Crystal  System  Method  d(Si–Ge) at the TS (bond formed) [angstrom]  d(Cl–Si) at the TS (bond formed) [angstrom]  Transition-state interatomic distance of the Si–Cl bond broken in the reaction [angstrom]  νi(TS), lower bound [cm^-1]
otherwise hydrogen-covered germanium (001)-(2×1) surface  reaction SiHCl3(g) → SiHCl2* + Cl* (dissociative adsorption; SiHCl2 goes to the Ge atom and Cl to the Si atom) at the two atoms of one dimer (bare Ge and bare Si), 2.56 nm² surface cell  r2SCAN+rVV10  3.01  2.41  2.17  89